DFT results

Within MS1, a (110)-oriented FePt4Pd4 surface (I4/mmm, No. 139) (11.6 Å film) is found to have a net spin moment of 0.60 μB/atom.
Experiment gives ZrO2 (phase not stated) an electron affinity of 2.07 eV. a (110)-oriented monoclinic zirconium dioxide surface (7.3 Å film) was studied in DFT-r2SCAN, where its E_vac − E_CBM equals 1.98 eV.
Fe substituting for Ta (3-fold site) in Ta4AlC3 (P63/mmc) (12.5% Fe) was studied in DFT-HSE06, where its N(E) within ~0.4 eV of EF equals 0.191 states/eV per atom.
Within DFT-HSE06, the (11-20) surface of Sr2NiGe (R3m) (6.3 Å film) is found to have a calculated band gap Eg of 0.00 eV.
Within r²SCAN+D3(BJ), a (11-20)-oriented Mg2PbS3 surface (P-3m1, No. 164) (5.7 Å film) is found to have an E_vac − E_CBM of 4.05 eV.
Within r²SCAN+rVV10, a substitutional Hg impurity at the Ga site (Hg_Ga) (site 1 of 2) in GaAlSb2 (P-4m2, No. 115) (1 in 6) is found to have a calculated largest eigenvalue gap in the neighborhood of the Fermi level of 0.778 eV and a calculated highest occupied to lowest unoccupied eigenvalue gap of 0.000 eV.
Within SevenNet-l3i5 (machine-learned potential), a neutral Ni interstitial in La3Pt2NiIn3 (P31m) (27-atom cell, from the pure elements) is found to have a formation energy E_f of 0.99 eV.
A neutral Si vacancy (site 4 of 5) in GeSi11 (P31m) (36-atom cell) was studied in DFT-HSE06, where its calculated largest eigenvalue gap in the neighborhood of the Fermi level equals 0.232 eV and its calculated highest occupied to lowest unoccupied eigenvalue gap equals 0.000 eV.
A substitutional Br impurity at the Se site (Br_Se) (next to 1 Cu and 2 Sc) in BaScCuSe3 (P21/m, No. 11) (1 in 12) was studied in DFT-r2SCAN, where its energy of substitution equals 0.63 eV.
a (010)-oriented In3Ga2As4Sb surface (Cm, No. 8) (6.4 Å film) was studied in r²SCAN+SOC (remark: doubtful: it includes the strain energy of another functional's geometry), where its E_surf equals 0.60 J/m².
Within r²SCAN+rVV10, a 2D slab of GeBi2Se4 (R-3m, No. 166) (1 layer) is found to have a ⟨dNN⟩ of 2.833 Å, a vertical distance between the top and bottom atoms of 10.25 Å and a unit cell dimension a of 4.081 Å.
Within DFT-HSE06, a neutral O vacancy (V_O) (site 1 of 4) in HCuTlSO5 (P21/m, No. 11) (36-atom cell) is found to have a total spin magnetic moment of the cell of 2 μ_B and a highest spin magnetic moment among all atomic sites of 0.782 μ_B.
H4Hg2N2BrCl (Pmm2, No. 25) was studied in DFT (LDA), where its Debye temperature ΘD from the average sound velocity equals 190.8 K.
Within DFT-HSE06, VWSn (I4/mmm) is found to have a calculated band gap Eg of 0.00 eV.
B substituting for Pt in PtTe2 (P-3m1) (1 in 18) was studied in DFT-HSE06, where its N(E) within ~0.4 eV of EF equals 0.259 states/eV per atom.
A neutral O interstitial in NbFeB4 (P6/mmm) (24-atom cell) was studied in DFT-HSE06, where its N(E) within ~0.4 eV of EF equals 0.187 states/eV per atom.
Experiment gives SnS2 (hexagonal, P-3m1) a band gap of 2.3 eV. Within mBEEF, tin disulfide (Fd-3m, No. 227) is found to have a calculated largest eigenvalue gap in the neighborhood of the Fermi level of 1.792 eV and a calculated highest occupied to lowest unoccupied eigenvalue gap of 1.792 eV.
Ba2CuF6 (Cmce, No. 64) was studied in optPBE-vdW, where its highest spin magnetic moment among all atomic sites equals 0.698 μ_B.
Ni5SiAs (P4/mmm, No. 123) was studied in HSEsol, where its N(E) within ~0.4 eV of EF equals 0.365 states/eV per atom.
Within DFT-HSE06, a neutral Si vacancy (V_Si) (site 6 of 6) in SnSi3C2Ge2 (P3m1, No. 156) (48-atom cell, from the pure elements) (remark: doubtful: it includes the strain energy of another functional's geometry) is found to have a formation energy E_f of 2.06 eV.
Within r²SCAN+rVV10, Fe substituting for Nb (site 2 of 2) in NbIr (Pmma) (1 in 12) is found to have a N(E) within ~0.4 eV of EF of 0.762 states/eV per atom, a near-EF spin polarization of -3.16 % and a highest spin magnetic moment among all atomic sites of 2.803 μ_B.
a (110)-oriented ScAuAg surface (I4mm, No. 107) (9.9 Å film) was studied in DFT-HSE06 (remark: doubtful: it includes the strain energy of another functional's geometry), where its E_surf equals 1.23 J/m².
The (10-10) surface of FeCo4Pt (P6/mmm) (13.8 Å film) was studied in DFT-PBEsol, where its E_surf equals 2.58 J/m².
a (10-10)-oriented Ti6Bi2P surface (P-62m, No. 189) (18.8 Å film) was studied in DFT-HSE06 (remark: doubtful: it includes the strain energy of another functional's geometry), where its E_surf equals 1.21 J/m².
Within DFT-HSE06, TiTaNbIr (F-43m, No. 216) (remark: doubtful: it includes the strain energy of another functional's geometry) is found to have an enthalpy of formation of -0.56 eV/atom.
Within SevenNet-0 (machine-learned potential), LaPdZnGa2 (I-4m2, No. 119) is found to have a lowest q = 0 optical phonon frequency ν_opt (minus sign if imaginary) of 12.91 1/cm.
BaSrAg2Sb2Se6 (Pm, No. 6) was studied in DFT-PBEsol, where its Hill shear modulus equals 20.47 GPa, its Young's modulus (Voigt–Reuss–Hill average) equals 52.62 GPa, its highest Γ-point phonon frequency of the simulation cell equals 170.9 1/cm, its energy relative to the composition-weighted average of BaAgSbSe3 and SrAgSbSe3 in their P21/m forms equals 3.111 meV atom⁻¹, its Poisson's ratio (Voigt–Reuss–Hill average) equals 0.285 and its polycrystalline P-wave velocity equals 3.350 km/s.
Within DFT-r2SCAN, a neutral Na vacancy (V_Na) in Na2TlPS4 (I-42m, No. 121) (32-atom cell) is found to have a mean outward displacement of first-shell atoms from the defect site of -0.040 Å and a max. displacement of host atoms of 1.824 Å.
a (010)-oriented Mg2CdTe3 surface (Cc, No. 9) (20.5 Å film) was studied in DFT-r2SCAN, where its ionization potential equals 5.98 eV.
Within DFT (LDA), Nb2Co5Ir (I4/mmm, No. 139) (remark: doubtful: it includes the strain energy of another functional's geometry) is found to have an enthalpy of formation of -0.30 eV/atom.
strontium pyrophosphate (C2/m, No. 12) was studied in HLE16, where its average electronic part of the relative permittivity equals 2.364 and its orientationally averaged refractive index in the long-wavelength limit equals 1.537.
Within r²SCAN+rVV10, a substitutional Sb impurity at the Te site (Sb_Te) (site 4 of 5) in Pb5Cd2Se2Te5 (Cm, No. 8) (1 in 15) (remark: doubtful) is found to have a total spin magnetic moment of the cell of 0.406 μ_B and a highest spin magnetic moment among all atomic sites of 0.073 μ_B.